{"formula": "monoclinic Co-Ir compound Co₇Ir₃", "sg": "C2/m", "xc": "DFT (r2SCAN)", "nearest neighbours (Co–Ir) [Å]": 2.53, "nearest neighbours (Co–Co) [Å]": 2.54}